{"formula": "SrAg2InF8", "sg": "P-1", "xc": "DFT (r2SCAN)", "total magnetic moment per atom [μB per atom]": 0.08}
{"formula": "monoclinic Cu3Se2F2", "sg": "#14", "xc": "DFT (r2SCAN)", "total magnetic moment per atom [μB per atom]": 0.00}
{"formula": "orthorhombic CoCdPbO4", "sg": "#74", "xc": "r2SCAN+U", "total magnetic moment per atom [μB per atom]": 0.00}
{"formula": "rhombohedral MnZn4Se5", "sg": "#160", "xc": "DFT (r2SCAN)", "total magnetic moment per atom [μB per atom]": 0.00}
{"formula": "AmS", "sg": "Fm-3m", "xc": "DFT (r2SCAN)", "total magnetic moment per atom [μB per atom]": 3.48}
{"formula": "rhombohedral NiFe3Zr2", "sg": "#166", "xc": "DFT (r2SCAN)", "total magnetic moment per atom [μB per atom]": 0.00}
{"formula": "monoclinic PuLaO5", "sg": "#15", "xc": "DFT (r2SCAN)", "total magnetic moment per atom [μB per atom]": 0.00}
{"formula": "monoclinic Ti3Te2Se2", "sg": "#12", "xc": "DFT (r2SCAN)", "total magnetic moment per atom [μB per atom]": 0.14}
{"formula": "triclinic Ti2S3O12", "sg": "#2", "xc": "r2SCAN+U", "total magnetic moment per atom [μB per atom]": 0.12}
{"formula": "monoclinic Fe2Fr3Cl8", "sg": "#12", "xc": "r2SCAN+U+rVV10", "total magnetic moment per atom [μB per atom]": 0.69}
{"formula": "Mg4Co7Sb6", "sg": "Im-3m", "xc": "DFT (r2SCAN)", "total magnetic moment per atom [μB per atom]": 0.03}
{"formula": "orthorhombic Sn2MoZr8", "sg": "#71", "xc": "DFT (r2SCAN)", "total magnetic moment per atom [μB per atom]": 0.04}
{"formula": "hexagonal Mn6CaAs4", "sg": "#187", "xc": "DFT (r2SCAN)", "total magnetic moment per atom [μB per atom]": 0.00}
{"formula": "monoclinic PuPa2LiS4", "sg": "#10", "xc": "DFT (r2SCAN)", "total magnetic moment per atom [μB per atom]": 0.39}
{"formula": "orthorhombic Fe6YGe6", "sg": "#63", "xc": "DFT (r2SCAN)", "total magnetic moment per atom [μB per atom]": 0.00}
{"formula": "tetragonal Pt14FeNb", "sg": "#123", "xc": "DFT (r2SCAN)", "total magnetic moment per atom [μB per atom]": 0.00}
{"formula": "CeSiBO5", "sg": "P31", "xc": "r2SCAN+U", "total magnetic moment per atom [μB per atom]": 0.12}
{"formula": "cubic RhNi4Ta", "sg": "#216", "xc": "DFT (r2SCAN)", "total magnetic moment per atom [μB per atom]": 0.27}
{"formula": "orthorhombic Mn2B3", "sg": "#63", "xc": "DFT (r2SCAN)", "total magnetic moment per atom [μB per atom]": 0.00}
{"formula": "hexagonal AlCdCe3S7", "sg": "#173", "xc": "DFT (r2SCAN)", "total magnetic moment per atom [μB per atom]": 0.25}
{"formula": "monoclinic SnNiK2O4", "sg": "#5", "xc": "r2SCAN+U", "total magnetic moment per atom [μB per atom]": 0.25}
{"formula": "cubic SnPuRa2O6", "sg": "#225", "xc": "r2SCAN+U", "total magnetic moment per atom [μB per atom]": 0.40}
{"formula": "trigonal Al3Fe8Sc", "sg": "#156", "xc": "DFT (r2SCAN)", "total magnetic moment per atom [μB per atom]": 0.00}
{"formula": "tetragonal Pd3Rb4Br10", "sg": "#139", "xc": "r2SCAN+rVV10", "total magnetic moment per atom [μB per atom]": 0.00}
{"formula": "Yb3YS6", "sg": "P21/m", "xc": "DFT (r2SCAN)", "total magnetic moment per atom [μB per atom]": 0.00}
{"formula": "triclinic Nb2Ga10Ca9Si6O42", "sg": "#1", "xc": "DFT (r2SCAN)", "total magnetic moment per atom [μB per atom]": 0.03}
{"formula": "cubic NiCoP", "sg": "#216", "xc": "DFT (r2SCAN)", "total magnetic moment per atom [μB per atom]": 0.00}
{"formula": "RbCrS2", "sg": "R-3m", "xc": "DFT (r2SCAN)", "total magnetic moment per atom [μB per atom]": 0.75}
{"formula": "monoclinic HgScY", "sg": "#11", "xc": "DFT (r2SCAN)", "total magnetic moment per atom [μB per atom]": 0.04}
{"formula": "orthorhombic MnMo3B3", "sg": "#63", "xc": "DFT (r2SCAN)", "total magnetic moment per atom [μB per atom]": 0.28}
{"formula": "tetragonal Pu2KRb2O7", "sg": "#139", "xc": "DFT (r2SCAN)", "total magnetic moment per atom [μB per atom]": 0.00}
{"formula": "MnPt5Cu4", "sg": "Pmma", "xc": "DFT (r2SCAN)", "total magnetic moment per atom [μB per atom]": 0.00}